Formula; System; Functional; Remark; Result
bare TiN(100); "tricarbonyl(trimethylenemethane)ruthenium adsorbed on a full inhibitor layer of dichlorodimethylsilane (bound by SiMe2Cl2 → SiC2H6Cl* + Cl*; 1.7 per nm²), 1.78 nm² cell"; rev-vdW-DF2//r2SCAN+rVV10; "not checked against measurements; its electronic state is in doubt"; molecular adsorption energy (negative if bound) -0.91 eV
amorphous SiO2 with 4.1 OH per nm², carrying the product of O-H* + Mo(MeCp)(CO)2(NO) → O-Mo(CO)2(NO)* + MeCpH; reaction Mo(CO)2(NO)* + H2 → Mo(CO)(NO)(H2)* + CO, 1.45 nm² surface unit cell, gas-phase pressure of 10 Pa; transition-state theory on HSE06-D3(BJ)//r2SCAN+rVV10; "not checked against measurements; one patch of a glass that a learned potential made; the saddle may be that of another motion; the slab has a lower form"; "Arrhenius activation energy of the reaction from the adsorbed state (250 °C) 1.48 eV; log10 of the rate constant of the reaction from the adsorbed state in s⁻¹ (250 °C) -1.0; log10 of the reverse rate constant in s⁻¹ (250 °C) 12.6; log10 of the reaction probability per collision (250 °C) -13.9"
clean (110) surface of molybdenum; "reaction MoCl5 → MoCl4* + Cl* at a full inhibitor layer of pinacolborane (bound by HBpin → BC6H12O2* + ½ H2; 2.6 per nm²), 1.54 nm² surface unit cell, gas-phase pressure of 10 Pa"; transition-state theory on optB88-vdW//r2SCAN+rVV10; "not checked against measurements; each molecule is taken to wait as the bound ion; from a constrained structure, not a true saddle; the top may be a constrained point on the way into the layer; with estimated vibrations"; log10 of the reaction probability per collision (400 °C) -4.3
H-terminated Si0.5Ge0.5(100)-(2×1) (one H per dimer atom); reaction Si-H* + HfCp(NMe2)3 → Si-NMe2* + HfH(C5H5)(NMe2)2 (HfCp(NMe2)3 = (cyclopentadienyl)tris(dimethylamido)hafnium), 1.22 nm² surface unit cell, gas-phase pressure of 10 Pa; transition-state theory on ωB97M-V//r2SCAN+rVV10; "r2SCAN+rVV10 missed its lab check on sticking probabilities; one random arrangement of the alloy; with estimated vibrations"; log10 of the rate constant of the reaction from the adsorbed state in s⁻¹ (250 °C) 3.1
amorphous Al2O3 slab terminated by 7.2 F per nm²; "reaction [C5H15NSi]* + HfCl4 → [C5H15NSi]·HfCl4 at a full inhibitor layer of (dimethylamino)trimethylsilane (bound by SiMe3(NMe2) → SiMe3(NMe2)*; 0.9 per nm²), slab cell with a surface area of 1.11 nm²"; ωB97M-V//r2SCAN+rVV10; "not checked against measurements; one patch of a glass that a learned potential made; the slab has a lower form"; "transition-state energy (relative to the separated reactants) 1.17 eV; activation barrier (from the adsorbed state) 2.71 eV; reaction energy (from the separated reactants to the adsorbed products) 0.18 eV; reaction energy (from the separated reactants to the separated products) 1.11 eV"
clean (0001) surface of ruthenium; "TiBr4 adsorbed on a full inhibitor layer of butanethiol (bound by BuSH → C4H9S* + ½ H2; 5.7 per nm²), less one molecule per cell,, slab cell with a surface area of 1.57 nm²"; r2SCAN+rVV10; "not checked against measurements; it binds more strongly between the inhibitors; the adsorbed precursor is ionized, so this holds only at about one per cell"; molecular adsorption energy (negative if bound) -1.10 eV
bare a-HfO2; "tetrakis(dimethylamido)hafnium adsorbed on a full inhibitor layer of aniline (bound by aniline → C6H6N* + H*; 1.7 per nm²), less one molecule per cell,, slab cell with a surface area of 1.19 nm²"; transition-state theory on ωB97M-V//r2SCAN+rVV10; "not checked against measurements; one patch of a glass that a learned potential made; the reference layer relaxed to a lower form; with estimated vibrations"; "Arrhenius activation energy of molecular desorption (250 °C) 3.37 eV; log10 of the rate constant of molecular desorption in s⁻¹ (150 °C) -17.2; log10 of the rate constant of molecular desorption in s⁻¹ (250 °C) -9.5; log10 of the rate constant of molecular desorption in s⁻¹ (350 °C) -4.3"
clean (110) surface of tungsten; "reaction [C8H18O3P]H* + Hf(NMe2)4 → [C8H18O3P]Hf(NMe2)3* + HNMe2 (Hf(NMe2)4 = tetrakis(dimethylamido)hafnium) at a full inhibitor layer of octylphosphonic acid (bound by OctPO3H2 → PC8H18O3* + ½ H2; 5.4 per nm²), 1.48 nm² surface unit cell, gas-phase pressure of 10 Pa"; transition-state theory on r2SCAN+rVV10; "not checked against measurements; from a constrained structure, not a true saddle; the final products' energy is unknown; with estimated vibrations"; "log10 of the net rate per site in s⁻¹, ignoring competing reactions (150 °C) -101.8; log10 of the net rate per site in s⁻¹, ignoring competing reactions (250 °C) -83.7; log10 of the net rate per site in s⁻¹, ignoring competing reactions (350 °C) -71.3"
clean (111) surface of copper; "reaction CCTBA → Co2(CO)5(C6H10)* + CO* (CCTBA = dicobalt hexacarbonyl tert-butylacetylene) at a full inhibitor layer of aniline (bound by aniline → C6H6N* + ½ H2; 5.4 per nm²), 1.48 nm² surface unit cell, gas-phase pressure of 10 Pa"; transition-state theory on optB88-vdW//r2SCAN+rVV10; "not checked against measurements; a structure isn't fully relaxed; a surface atom is drawn up, over an unknown barrier; from a constrained structure, not a true saddle; its electronic state is in doubt; with estimated vibrations"; "Arrhenius activation energy of the reaction from the adsorbed state (250 °C) 1.86 eV; log10 of the rate constant of the reaction from the adsorbed state in s⁻¹ (250 °C) -3.3; log10 of the forward rate per site in s⁻¹, ignoring the reverse reaction (250 °C) -10.6"
amorphous MoO3 with 4.1 OH per nm² (a model of molybdenum's native oxide), carrying the product of Mo(cht)(CO)3 → Mo(cht)(CO)2* + CO; reaction Mo(cht)(CO)2* + H2 → MoH(cht)(CO)2* + H* (with that H on an atom that held the fragment), 1.46 nm² cell; HSE06-D3(BJ)//r2SCAN+rVV10; "not checked against measurements; a higher saddle may lie on the way; a lower path may exist; a spin crossing wasn't calculated; one patch of a glass that a learned potential made; the adsorbed and transition states count from slightly different forms of the surface; the precursor's own reaction is doubtful; the reference surface relaxed to a lower form; the surface rearranged as it relaxed"; activation barrier (from the adsorbed state) 1.81 eV
OH-terminated 4H-SiC(0001) (one OH per surface Si atom); reaction O-H* + Mo(PhEt)2 → O-Mo(PhEt)(PhEt·H)* (Mo(PhEt)2 = bis(ethylbenzene)molybdenum), 0.98 nm² surface unit cell, gas-phase pressure of 10 Pa; transition-state theory on rev-vdW-DF2//r2SCAN+rVV10; "this method missed its lab check on sticking probabilities; a lower path may exist; an electron probably moves on adsorption; crowded by its periodic images; on the hexagonally stacked one of this polytype's two terraces; with estimated vibrations"; log10 of the rate constant of the reaction from the adsorbed state in s⁻¹ (250 °C) -10.0
bare Pt(111); tris(acetylacetonato)ruthenium adsorbed, 1.67 nm² cell; r2SCAN+rVV10; "its electronic state is in doubt; the adsorbed molecule has a nearly broken bond"; "change in the cell's dipole moment on adsorption (positive if its positive end points outward) 1.85 e Å; change in work function on adsorption -2.00 eV; zero-point correction to the adsorption energy -0.05 eV; harmonic entropy of adsorption (250 °C, 1 bar) -265 J/(mol K)"